Simulation summary

rev-vdW-DF2 run on elementary step Al(C2H5)I2* → Al(C2H5)I* + I* on the Al/Cu-terminated θ-CuAl2(101) surface (remark: this method missed its lab check) finished: E_TS − E_IS, with the adsorbed reactant as initial state = 0.00 eV, energy of the activated complex relative to the reactant in the gas phase = -1.84 eV
RPBE//rev-vdW-DF2 run on reaction Ru(Me-amd)2(CO)2* → Ru(Me-amd)(CO)2* + Me-amd* on Ru(0001) precovered with 5.7 NH per nm², 1.59 nm² cell, Me-amd: N,N'-dimethylacetamidinate (remark: the reactant is unbound in this method, so this means little) finished: E_TS − E_IS, with the adsorbed reactant as initial state = 0.57 eV
rev-vdW-DF2 run on CH3OH* dissociation to CH2OH* and H* on the Rh(111) surface at a Cp precoverage of 1.9 nm⁻², simulation cell of 1.57 nm² in the surface plane (remark: this method missed its lab check on clean surfaces' barriers) finished: E_TS − E_IS, with the adsorbed reactant as initial state = 0.65 eV, reverse activation energy relative to the separately adsorbed products = 0.75 eV
rev-vdW-DF2 run on AlCl3* → AlCl2* + Cl* on NiAl(110) (Al/Ni-terminated) with 1.2 nm⁻² of preadsorbed N,N'-diisopropylacetamidinate, 1.64 nm² cell, iPr-amd: N,N'-diisopropylacetamidinate (remark: this method missed its lab check on clean surfaces' barriers; the barrier may be too high, as the path starts above the reactants' lowest state) finished: E_TS − E_IS, with the adsorbed reactant as initial state = 0.45 eV, energy of the activated complex relative to the reactant in the gas phase = -1.14 eV
RPBE//rev-vdW-DF2 run on elementary step SiHCl3* → SiCl3* + H* on tetragonal MoSi2(112) (Si termination) with N(CH3)2 pre-adsorbed at 4.0 per nm², simulation cell of 1.24 nm² in the surface plane (remark: the barrier may be too low, as DFT didn't follow the whole path; the reactant is unbound in this method, so this means little) finished: E_TS − E_IS, with the adsorbed reactant as initial state = 1.45 eV
optB88-vdW//rev-vdW-DF2 run on H-abstraction step of adsorbed Mo((CH3)3CN)2(N(CH3)2)2 on Mo(321) at an B areal density of 16.2 nm⁻², yielding Mo(CH3C(CH2)(CH3)N)((CH3)3CN)(N(CH3)2)2* and H*, simulation cell of 1.67 nm² in the surface plane (remark: the same calculation in rev-vdW-DF2 missed its lab check on clean surfaces' barriers; an adsorbed state may be short-lived; the barrier may be far too high, as the path may not begin at the reactant's lowest pose) finished: E_TS − E_IS, with the adsorbed reactant as initial state = 1.33 eV
optB88-vdW//rev-vdW-DF2 run on reaction Ni(CH2CHCH2)2* → Ni(CH2CHCH2)(CH2CHCH)* + H* on Si-terminated NiSi2(111) precovered with 2.6 N(CH3)2 per nm², simulation cell of 1.15 nm² in the surface plane (remark: the same calculation in rev-vdW-DF2 missed its lab check on clean surfaces' barriers) finished: E_TS − E_IS, with the adsorbed reactant as initial state = 1.44 eV, energy of the activated complex relative to the reactant in the gas phase = -0.84 eV, transition-state energy relative to that on the clean surface, both referenced to the gas phase = 0.77 eV
rev-vdW-DF2 run on SiICH2CHCH2* dissociation to SiCH2CHCH2* and I* on NiSi(010) with mixed Ni/Si termination (indexed with b < a < c) (remark: this method missed its lab check) finished: E_TS − E_IS, with the adsorbed reactant as initial state = 0.12 eV
optB88-vdW//rev-vdW-DF2 run on the reaction Al(CH3CH(CH2)CH3)F2* → AlF2* + CH3CH(CH2)CH3* on Al-terminated Ni2Al3(10-11) (remark: the same calculation in rev-vdW-DF2 missed its lab check) finished: E_TS − E_IS, with the adsorbed reactant as initial state = 0.70 eV, energy of the activated complex relative to the reactant in the gas phase = -1.89 eV
RPBE//rev-vdW-DF2 run on the reaction CHCCHCHO* → CHCHCCH* + O* on Pt(111) finished: E_TS − E_IS, with the adsorbed reactant as initial state = 1.68 eV
rev-vdW-DF2 run on reaction Co(iPr-amd)2* → Co(CH3CH(CH2)NC(CH3)NCH(CH3)CH3)(iPr-amd)* + H* on Co/Si-terminated CoSi(100) precovered with 20.5 Co per nm², 1.56 nm² cell, iPr-amd: N,N'-diisopropylacetamidinate (remark: this method missed its lab check on clean surfaces' barriers) finished: E_TS − E_IS, with the adsorbed reactant as initial state = 0.66 eV, energy of the activated complex relative to the reactant in the gas phase = -4.31 eV
rev-vdW-DF2 run on the reaction Al(N(CH3)2)2Cl* → Al(N(CH3)2)2* + Cl* on Al/Ru-terminated RuAl(110) (remark: this method missed its lab check; the top lies below the separated reactants or products) finished: E_TS − E_IS, with the adsorbed reactant as initial state = 0.39 eV, energy of the activated complex relative to the reactant in the gas phase = -2.59 eV
r2SCAN+rVV10//rev-vdW-DF2 run on NbCl5* dissociation into NbCl4* and Cl* on Si-terminated NbSi2(10-12) with 5.2 preadsorbed I atoms per nm², simulation cell of 1.53 nm² in the surface plane (remark: the same calculation in rev-vdW-DF2 missed its lab check on clean surfaces' barriers; only an estimate, as no saddle converged) finished: E_TS − E_IS, with the adsorbed reactant as initial state = 0.24 eV
optB88-vdW//rev-vdW-DF2 run on the reaction BH2N(C(CH3)(NCH(CH3)2))(CH(CH3)2)* → iPr-amd* + BH2* on Co(0001), iPr-amd: N,N'-diisopropylacetamidinate (remark: the same calculation in rev-vdW-DF2 missed its lab check; a lower, chelated state may have been missed) finished: E_TS − E_IS, with the adsorbed reactant as initial state = 0.96 eV
rev-vdW-DF2 run on reaction Co(acac)3* → Co(CH3C(O)CHC(CH2)O)(acac)2* + H* on Si-terminated CoSi2(111) precovered with 5.4 Cl per nm², 1.49 nm² cell, acac: acetylacetonate (remark: this method missed its lab check on clean surfaces' barriers) finished: E_TS − E_IS, with the adsorbed reactant as initial state = 0.94 eV, transition-state energy relative to that on the clean surface, both referenced to the gas phase = -0.13 eV
r2SCAN+rVV10//rev-vdW-DF2 run on the reaction Ir(hfac)(CO)2* → Ir(hfac)(CO)* + CO* on Ir(211) precovered with 4.4 Al per nm², 1.82 nm² cell, hfac: hexafluoroacetylacetonate (remark: the same calculation in rev-vdW-DF2 missed its lab check on clean surfaces' barriers; it may split as it lands) finished: E_TS − E_IS, with the adsorbed reactant as initial state = 0.34 eV
optB88-vdW//rev-vdW-DF2 run on the reaction ZrCp2Cl2* → Zr(cyclo[CCHCHCHCH])CpCl2* + H* on Al-terminated D023-ZrAl3(110) (remark: the same calculation in rev-vdW-DF2 missed its lab check) finished: E_TS − E_IS, with the adsorbed reactant as initial state = 0.88 eV, energy of the activated complex relative to the reactant in the gas phase = -0.21 eV
rev-vdW-DF2 run on the reaction CO* → C* + O* on Si-terminated ZrSi2(021) (axes c < a < b) (remark: this method missed its lab check) finished: E_TS − E_IS, with the adsorbed reactant as initial state = 0.90 eV, energy of the activated complex relative to the reactant in the gas phase = -0.23 eV
RPBE//rev-vdW-DF2 run on surface reaction SiH4_ad → SiH3_ad + H_ad on Si-terminated WSi2(112) (tetragonal phase) in the presence of 8.0 coadsorbed Cl per nm², simulation cell of 1.24 nm² in the surface plane (remark: the surface itself rearranges; the layer rearranges into a lower form than its reference; the layer has a lower arrangement that the search missed; counts from the reactant's rearranged layer; may include a further rebuilding of the surface; the reactant is unbound in this method, so this means little) finished: E_TS − E_IS, with the adsorbed reactant as initial state = 2.19 eV
RPBE//rev-vdW-DF2 run on the reaction H2* → 2 H* on Si-terminated PtSi(011) (axes b < a < c) precovered with 5.1 H per nm², 1.58 nm² cell finished: E_TS − E_IS, with the adsorbed reactant as initial state = 0.92 eV, reverse activation energy relative to the separately adsorbed products = 0.53 eV, energy of the activated complex relative to the reactant in the gas phase = 0.94 eV, transition-state energy relative to that on the clean surface, both referenced to the gas phase = 0.43 eV
RPBE//rev-vdW-DF2 run on reaction Hf(CH3O)(MeCp)2(NH2)* → Hf(CH3OH)(MeCp)2(NH)* on Hf/N-terminated HfN(100) (remark: the barrier may be far too high, as the path may not begin at the reactant's lowest pose; the top lies below the separated reactants or products) finished: E_TS − E_IS, with the adsorbed reactant as initial state = 2.00 eV
r2SCAN+rVV10//rev-vdW-DF2 run on the reaction Rh(CH2CHCH2)* → Rh* + CH2CHCH2* on Si-terminated MnP-type RhSi(011) (axes b < a < c) precovered with 15.2 Si per nm², 1.58 nm² cell (remark: the same calculation in rev-vdW-DF2 missed its lab check on clean surfaces' barriers; the saddle has no imaginary mode on a rigid slab; the surface itself rearranges) finished: E_TS − E_IS, with the adsorbed reactant as initial state = 0.82 eV, reverse activation energy relative to the separately adsorbed products = 0.91 eV
rev-vdW-DF2 run on reaction NiCp(NO)* → Ni(NO)* + (Cp)* on Ni(111) (remark: this method missed its lab check; only an estimate, as no saddle converged) finished: E_TS − E_IS, with the adsorbed reactant as initial state = 0.59 eV, energy of the activated complex relative to the reactant in the gas phase = -1.59 eV
optB88-vdW//rev-vdW-DF2 run on reaction SiN(CH3)2* → N(CH3)2* + Si* on Ru/Si-terminated CsCl-type RuSi(110) precovered with 6.2 C per nm², simulation cell of 0.97 nm² in the surface plane (remark: the same calculation in rev-vdW-DF2 missed its lab check on clean surfaces' barriers; the surface itself rearranges; the layer rearranges into a higher form than its reference, and a lower one may exist; an adsorbed state may be short-lived; the saddle has no imaginary mode on a rigid slab; may include a further rebuilding of the surface; the barrier may be too low, as DFT didn't follow the whole path; the saddle is mainly another motion than the bond's breaking) finished: E_TS − E_IS, with the adsorbed reactant as initial state = 0.74 eV
RPBE//rev-vdW-DF2 run on Mo(N(CH3)2)2(ads) → Mo(N(CH3)2)(ads) + N(CH3)2(ads) on Mo5Si3(110), Si termination finished: E_TS − E_IS, with the adsorbed reactant as initial state = 0.12 eV
RPBE//rev-vdW-DF2 run on the reaction AlH(hfac)* → Al(hfac)* + H* on Cu(111), hfac: hexafluoroacetylacetonate finished: E_TS − E_IS, with the adsorbed reactant as initial state = 0.03 eV
RPBE//rev-vdW-DF2 run on reaction vtms* → Si(CH3)3* + CH2CH* on Al/Cu-terminated η2-CuAl(001) (axes b < c < a), vtms: vinyltrimethylsilane, SiC5H12 finished: E_TS − E_IS, with the adsorbed reactant as initial state = 1.75 eV, energy of the activated complex relative to the reactant in the gas phase = 1.09 eV
optB88-vdW//rev-vdW-DF2 run on reaction AlI3* → AlI2* + I* on Al-terminated Al3Ti(110) precovered with 8.6 CH3 per nm², simulation cell of 1.4 nm² in the surface plane (remark: the same calculation in rev-vdW-DF2 missed its lab check on clean surfaces' barriers; the layer has a lower arrangement that the search missed; the layer is metastable; only an estimate, as no saddle converged) finished: E_TS − E_IS, with the adsorbed reactant as initial state = 3.18 eV, energy of the activated complex relative to the reactant in the gas phase = 2.19 eV